Within vdW-DF-cx, cubic BaTiO3 [Pm-3m, cubic] is found to have a hole conductivity effective mass (directional harmonic mean) of 1.103 m0. NaBaTiBiO6 [F-43m] (at 12 GPa) was studied in revPBE (remark: doubtful), where its hole conductivity effective mass (directional harmonic mean) equals 1.325 m0. Within GLLB-SC, Ba2SrSi6N2O12 [P3, trigonal] is found to have a hole conductivity effective mass (directional harmonic mean) of 2.229 m0. Within optB86b-vdW, InGa3Se2S2 [P3m1, trigonal] (at 4 GPa) is found to have a hole conductivity effective mass (directional harmonic mean) of 0.265 m0. zirconium platinum sulfide (ZrPtS4) [P2/m, monoclinic] was studied in GLLB-SC, where its hole conductivity effective mass (directional harmonic mean) equals 0.533 m0. calcium aluminum sulfide (CaAl2S4) [Fd-3m, cubic] was studied in LDA, where its hole conductivity effective mass (directional harmonic mean) equals 1.715 m0. PbMgS2 [I4/mcm] was studied in r2SCAN, where its hole conductivity effective mass (directional harmonic mean) equals 0.329 m0. Within PBEsol, scandium bismuth gallium oxide (ScBi2GaO6) [R-3, rhombohedral] is found to have a hole conductivity effective mass (directional harmonic mean) of 1.624 m0, an arithmetic mean of the Voigt and Reuss shear moduli of 66.13 GPa, an E_Hill of 166.4 GPa, an elastic stiffness c11 of 246.0 GPa and an elastic stiffness c12 of 96.81 GPa.